Computed values

Cu(100) (clean surface), N atom (bonded to O, and to 4 Cu of the surface) of intact adsorbed NO, coverage 0.99 per nm²
functional: r2SCAN+rVV10
bond distance R(N–O): 1.23 Å
d_min(N_ads–Cu_surf): 2.06 Å
max. N-Cu bond length (adsorbate-substrate): 2.07 Å
height above the topmost non-hydrogen atom of the adsorbate-free surface: 1.1 Å

•N≡Ga2Al center near the SiO2 interface with polar Al0.25Ga0.75N surfaces, 0.8 Å into the Al0.25Ga0.75N from interface 2, the N face, (000-1), of Al0.25Ga0.75N against SiO2, total charge 0, reaction: N• + H2 → N-H + H
functional: RPBE
remark: one path at one site in one model; the start is hardly a minimum; the top is that of the reactants' approach, before the bond breaks; the reactants have a lower arrangement; not checked against measurements
barrier for the forward reaction: 0.00 eV

reaction Rh(C2H4)2(acac)* → Rh(C2H4)2* + acac* on Rh(111) precovered with 10.2 Si per nm², 1.57 nm² cell, acac: acetylacetonate
functional: rev-vdW-DF2
remark: the saddle has no imaginary mode on a rigid slab; the surface itself rearranges
Rh-O bond length in the transition state (breaking bond): 3.10 Å
net QTAIM charge on the adsorbate in the transition state: -2.37 e
ZPE correction to the forward barrier: -0.01 eV

HfZrO4 (space group Pc), Ga on Hf's site next to Y on Zr's site, an ordered alloy, in its lowest form at each charge
functional: hybrid DFT (HSE06)
remark: not checked against measurements
lowest eigenvalue of the elastic dipole tensor in charge state 0 (positive for lattice expansion): 6.2 eV
intermediate eigenvalue of the elastic dipole tensor in charge state 0 (positive for lattice expansion): 13.7 eV
largest principal value of the elastic dipole tensor in charge state 0 (positive for lattice expansion): 15.8 eV

a-In–Ga–Zn–O with cation ratio In:Ga:Zn = 3:2:1, In atom (with a share of the trapped electrons; neighbours O at 2.15, 2.25 and 2.32 Å; nearest metal Ga at 2.67 Å; 3.34 Å from the defect) at interstitial H (charge -1; as a hydroxyl; nearest metals Ga at 2.4 Å, Ga at 2.5 Å, In at 2.6 Å, In at 2.9 Å and Ga at 3.3 Å)
functional: LAK ΔSCF on r2SCAN geometries
remark: not checked against measurements; a learned potential made the glass; metals trap two of the electrons, and in HSE06 such forms are almost never as stable as charge +1; without the cell's charged background, about 0.2 eV higher per unit of positive charge
ΔBE(In 3d) relative to the In mean in the defect-free film: -0.28 eV

elemental silicon (space group Fd-3m), Na_i at the 90° Shockley partial, Burgers vector 1/6⟨112⟩, line along ⟨110⟩, glide plane (111), core structure: glide set, with the single-period reconstruction, one defect per 15.4 Å of line
functional: DFT (r2SCAN)
remark: this method missed its lab check; the clean core has a lower form, which was corrected for
segregation energy to the dislocation for charge state +1, sign chosen so that positive means attraction: 1.34 eV

gas-phase dissociative ionization e⁻ + NbCl5(PMe3) → NbCl5⁺ + PMe3 + 2 e⁻
functional: ωB97M-V//ωB97X-D3(BJ)
remark: not checked against measurements
Eth (thermochemical, 0 K): 11.52 eV

non-crystalline Al3O3N, reaction Al-N + NH3 → Al-NH2 + H-N of one molecule with one Al-N bond, lowest found in a search over such bonds
functional: r2SCAN on r2SCAN+rVV10 geometries
remark: barely checked against measurements; a learned potential made the glass; probably about 0.2 eV too low, to judge by coupled cluster on molecules; the search is unsure in glasses with a metal; the molecule may have easier ways to react
energy of the transition state with respect to the separated reactants (free molecule and glass): 1.39 eV